First-principles data

- one Sc atom filling a single Co vacancy 3.0 Å beneath the Co/Si-terminated (100) facet of CoSi: BEEF-vdW on rescaled rev-vdW-DF2 geometries (remark: the same calculation in rev-vdW-DF2 missed its lab check on pure metals; the clean slab may be magnetic) Sc-on-Co substitutional formation energy E_form with chemical potentials from the elemental solids (Co ferromagnetic) 1.32 eV
- As substituting for one Ti atom at a depth of 3.1 Å in Si/Ti-terminated TiSi(210), b shortest, a longest axis, As relaxes away from the substitutional position: rev-vdW-DF2 (remark: this method missed its lab check on pure metals) reaction energy of As-for-Ti substitution by AsH3 gas, with 3/2 H2(g) and solid Ti as by-products 2.42 eV, E_segr from a like site at 5.1 Å depth to this site (negative if exothermic) -0.62 eV